First-principles data

With r²SCAN+rVV10, we obtain for rhombohedral BaTiO3(11-20) deposited on trigonal Si3N4(10-10) a work of separation of 2.75 J m-2, a shortest interfacial contact distance of 1.67 Å and an interface dipole Δ of -3.21 eV.
Calculations on LaTa on amorphous Al2O3 with DFT-r2SCAN (remark: a learned potential made the glass; this method failed a lab check: effective work function on HfO₂) yield an effective gate work function φm,eff of 3.385 eV.
With DFT-r2SCAN, we obtain for the interface between CoGa and CdSe(10-10) an areal energy density of the interface of 0.93 J m-2.
Calculations on the interface between Sc3CoC4 and AlN(0001) with r²SCAN with HSE06 band edges (remark: this method failed its lab check) yield a Schottky barrier to the conduction band of 2.28 eV and a Schottky barrier to the valence band of 3.33 eV.
With DFT-r2SCAN, we obtain for crystalline Re3Zn on amorphous HfO2 with 2 O/nm² between them (remark: a learned potential made the glass; this method failed its lab check) an effective gate work function φm,eff of 4.432 eV.
Calculations on P21/c SrNb2O6(010) on Fd-3m Ge(110) with r²SCAN+rVV10 yield a work of separation of 0.91 J m-2, a shortest interfacial contact distance of 1.92 Å and an interface dipole Δ of -1.29 eV.
With r²SCAN with hybrid band edges, we obtain for a 1L-WSe2 channel with an a-Ge2Nb2O9 dielectric (remark: a learned potential made the glass; this method failed its lab check) a conduction-edge offset (Ge2Nb2O9 minus WSe2) of -0.117 eV and a valence-edge offset (barrier for holes from WSe2 into Ge2Nb2O9) of 4.583 eV.
Calculations on a GaN channel with an a-Ga0.8Sr0.2O1.4 dielectric with DFT-r2SCAN (remark: a learned potential made the glass) yield a density of the dielectric of 4.686 g/cc and an electronic contribution to the insulator's dielectric constant of 3.175.
Calculations on a GaN channel with an a-Ta0.8Nd0.2O2.3 dielectric with dielectric-dependent PBE0 (remark: a learned potential made the glass; 4f levels left out) yield a computed band-gap energy of the gate insulator of 5.636 eV.
With r²SCAN with HSE06 band edges, we obtain for Sc5Si3 on AlN(10-10) (remark: this method failed its lab check) a Schottky barrier to the conduction band of 1.66 eV and a Schottky barrier to the valence band of 3.95 eV.
Calculations on a Ga2AsP channel with an a-Al2Mg2O5 dielectric with dielectric-dependent PBE0 (remark: a learned potential made the glass; this method failed its lab check) yield a computed band-gap energy of the gate insulator of 6.592 eV.
Calculations on the cubic YNiBi(110)/chalcopyrite CuInTe2(110) heterojunction with r²SCAN+rVV10 with HSE06 band edges yield a valence-band edge of YNiBi above that of CuInTe2 of 0.78 eV and a conduction-band edge of YNiBi above that of CuInTe2 of 0.17 eV.